First-principles data

According to RPBE on r2SCAN geometries, Sn diffusion via vacancies in RuTi (Pm-3m, cubic) (occupying the Ru lattice site, associated with a missing Ru atom) (remark: the same calculation in r2SCAN missed its lab check; a structure wasn't relaxed in its final electronic state; an upper bound) has an activation energy of diffusion at a fixed vacancy concentration of 3.77 eV.
According to optB86b-vdW on r2SCAN geometries, Si migration by the vacancy mechanism in RuAl (Pm-3m) (starting from Si on Ru's site and a vacancy of Ru, whose lowest pair has Si moved to Al's site) (remark: the same calculation in r2SCAN missed its lab check) has an activation energy of diffusion at a fixed vacancy concentration of 0.94 eV.
At the DFT (r2SCAN) level, Au diffusion via vacancies in ZrB2 (P6/mmm, hexagonal) (occupying the Zr lattice site, associated with a missing Zr atom) (remark: this method missed its lab check; may not be converged with the cell's size) shows an activation energy of diffusion at a fixed vacancy concentration of 4.12 eV.
At the optB86b-vdW on r2SCAN geometries level, Os diffusion via vacancies in Ti2CN (I4_1/amd, tetragonal) (ordered compound, not a random alloy, X_Ti–V_Ti pair (X = migrating atom)) (remark: the same calculation in r2SCAN missed its lab check) shows an activation energy of diffusion at a fixed vacancy concentration of 3.84 eV.
At the PBEsol on r2SCAN geometries level, K diffusion via vacancies in ScAl (Pm-3m, cubic) (occupying the Al lattice site, associated with a missing Al atom) (remark: the same calculation in r2SCAN missed its lab check; the whole cell distorts, so it may depend on the cell's size) shows an activation energy of diffusion at a fixed vacancy concentration of 2.19 eV.
At the DFT (r2SCAN) level, Mo diffusion via vacancies in RhAl (Pm-3m, cubic) (occupying the Al lattice site, associated with a missing Al atom) (remark: this method missed its lab check) shows an activation energy of diffusion at a fixed vacancy concentration of 3.07 eV.
According to optB86b-vdW on r2SCAN geometries, Si diffusion via vacancies in OsAl (Pm-3m, cubic) (begun from Si on an Os site and an Os vacancy, lowest pair configuration with Si relocated to an Al site) (remark: the same calculation in r2SCAN missed its lab check; an upper bound) has an activation energy of diffusion at a fixed vacancy concentration of 1.57 eV.
At the PBEsol on r2SCAN geometries level, Zn migration by the vacancy mechanism in W2C (P-31m) (on W's site, paired with a vacancy of W) (remark: the same calculation in r2SCAN missed its lab check) shows an activation energy of diffusion at a fixed vacancy concentration of 2.70 eV.
At the RPBE on r2SCAN geometries level, Zn migration by the vacancy mechanism in MoP (P-6m2) (on P's site, paired with a vacancy of P) (remark: the same calculation in r2SCAN missed its lab check) shows an activation energy of diffusion at a fixed vacancy concentration of 1.82 eV.
At the DFT (r2SCAN) level, Fe diffusion via vacancies in NiSi2 (Fm-3m, cubic) (occupying the Ni lattice site, associated with a missing Ni atom) (remark: this method missed its lab check) shows an activation energy of diffusion at a fixed vacancy concentration of 4.45 eV.
At the PBEsol on r2SCAN geometries level, Y diffusion via vacancies in IrSi (Pnma, orthorhombic) (substitutional on the Ir site, paired with an Ir vacancy, b < a < c setting) (remark: the same calculation in r2SCAN missed its lab check; the whole cell distorts, so it may depend on the cell's size; an upper bound) shows an activation energy of diffusion at a fixed vacancy concentration of 1.78 eV.
At the PBEsol on r2SCAN geometries level, Ni diffusion via vacancies in HfC (Fm-3m, cubic) (occupying the C lattice site, associated with a missing C atom) (remark: the same calculation in r2SCAN missed its lab check) shows an activation energy of diffusion at a fixed vacancy concentration of 2.83 eV.
At the DFT (r2SCAN) level, Sb diffusion via vacancies in Mo3Al (Pm-3n, cubic) (begun from Sb on an Mo site and an Mo vacancy, lowest pair configuration with Sb relocated to an Al site) (remark: this method missed its lab check; an upper bound) shows an activation energy of diffusion at a fixed vacancy concentration of 1.99 eV.
According to RPBE on r2SCAN geometries, Na diffusion via vacancies in IrAl (Pm-3m, cubic) (occupying the Al lattice site, associated with a missing Al atom) (remark: the same calculation in r2SCAN missed its lab check; may not be converged with the cell's size; an upper bound) has an activation energy of diffusion at a fixed vacancy concentration of 2.47 eV.
According to DFT (r2SCAN), Fe diffusion via vacancies in NbN (P-6m2, hexagonal) (occupying the Nb lattice site, associated with a missing Nb atom) (remark: this method missed its lab check) has an activation energy of diffusion at a fixed vacancy concentration of 2.29 eV.
At the PBEsol on r2SCAN geometries level, Sc diffusion via vacancies in TaN (P-6m2, hexagonal) (occupying the Ta lattice site, associated with a missing Ta atom) (remark: the same calculation in r2SCAN missed its lab check) shows an activation energy of diffusion at a fixed vacancy concentration of 3.32 eV.